Calculated properties

## polar o-phase (Pca21) ZrO2 (101) film with 8 layers of metal ions and vacuum on both sides, polar c axis, coverage of 3 HCl per 37 Å² on each face
one-shot HSE06 on r2SCAN+rVV10 orbitals and geometries results
remark: not checked against measurements; it may have no barrier to the lower form; sensitive to the arrangement of H; only metastable; the k-mesh can miss a band edge
ionisation potential at the positive polar surface: 7.86 eV
VBM depth below the vacuum level of the negative polar face: 8.23 eV
χ (P⁺ surface): 4.04 eV
electron affinity χ of the negatively poled surface: 4.42 eV
computed E_gap (counting any surface states): 3.81 eV

## free-standing (-111) slab of monoclinic (P21/c) Hf0.5Zr0.5O2 with 2 cation layers, Hf and Zr on alternating planes, each surface covered with 4 H2O per 44 Å² cell
one-shot HSE06 on r2SCAN+rVV10 orbitals and geometries results
remark: not checked against measurements; some molecules are loosely bound and turn easily; sensitive to the arrangement of H; the k-mesh can miss a band edge
ionization energy averaged over both surfaces: 6.30 eV
electron affinity E_vac − E_C (avg. of both sides): 0.53 eV
computed E_gap (counting any surface states): 5.77 eV

## free-standing (101) slab of tetragonal (P42/nmc) HfO2 with 4 cation layers, indices based on a 3.6 × 3.6 × 5.2 Å unit cell, bare surfaces
r2SCAN+rVV10 results
remark: the same calculation in HSE06 missed its lab check; the k-mesh can miss a band edge
ionization energy from the bulk VBM averaged over both surfaces: 7.69 eV